DFT results

Compound  Case  Method  Remark  ¹⁷O quadrupole coupling constant (C_Q) [MHz]  Electric field gradient asymmetry parameter
amorphous InGaZnO4  O atom (bonded to 1 In, 1 Ga and 2 Zn; to 1 In, 1 Ga and 1 Zn without the defect; 3.75 Å from the defect) at interstitial H (charge +1; as a hydroxyl; nearest metals Zn at 2.2 Å, Zn at 2.4 Å, In at 2.5 Å, Ga at 2.7 Å and Ga at 2.8 Å)  DFT-r2SCAN  such values missed their lab check; a learned potential made the glass  -2.91  0.38